DFT results

Within r2SCAN, CrInRbF4 [Cm] is found to have a largest atomic moment of 2.75 μB, a magnetisation of 0.00 T and a lead of parallel spins over the best other order of -71 meV per magnetic atom. Li2Mn3AlO8 [C2/m] was studied in r²SCAN+U (remark: the magnetic order is undecided), where its largest atomic moment equals 3.37 μB, its magnetisation equals 0.00 T and its lead of parallel spins over the best other order equals -1 meV per magnetic atom.